When a Ga atom (bonded to 4 O at 1.84 to 1.86 Å) in a-InGaZnO₄ at a low density of 5.24 g/cm³ (defect-free, quenched sample 6) is calculated with HSE06 on r2SCAN geometries (remark: such values missed their lab check; a learned potential made the glass), the quadrupole interaction constant C_Q of the ⁷¹Ga nucleus is 11.0 MHz.